First-principles data

## zinc-blende GaAs [F-43m], Os on Ga's site, in its lowest form at each charge
r2SCAN results
trace of the relaxation volume tensor for q = +1, EF at the VBM: -1.2 Å^3
relaxation volume (charge state +1, electron reservoir at the CBM): 16.6 Å^3
rate of change of the formation energy with equibiaxial tensile strain in (001), charge +1, Fermi level at the top of the valence band: 6 meV/%
slope of defect formation energy vs. tensile strain, uniaxial stress along [110], charge +1, Fermi level at the valence band edge: 3 meV/%

## α-alumina [R-3c], fluorine–gallium defect pair (FO–GaAl), most favourable atomic arrangement for each defect charge
r2SCAN results
remark: not checked against measurements
trace of the relaxation volume tensor for q = +1, EF at the VBM: 4.4 Å^3
relaxation volume (charge state +1, electron reservoir at the CBM): 12.4 Å^3
rate of change of the formation energy with equibiaxial tensile strain in (001), charge +1, Fermi level at the top of the valence band: -34 meV/%
strain sensitivity of the defect formation energy under [100] uniaxial tensile stress, signed minimum over orientations (q = +1, Fermi level at VBM): -39 meV/%
max ∂E_form/∂ε for [100] uniaxial stress, tension positive, maximum taken over orientations, charge state q = +1, εF = VBM: 2 meV/%